| formula | space group | case | method | remark | hole barrier height Φh from cubic-phase SiC (HSE06) [eV] | HSE06 limiting barrier height for carriers from cubic SiC at the most stable facet [eV] |
|---|---|---|---|---|---|---|
| MgSr2TeO6 | #12 | (1 1 0) slab | band alignment (HSE06, as a correction to r²SCAN) | about 2.2 eV more on a face of like energy | -1.12 | -1.12 |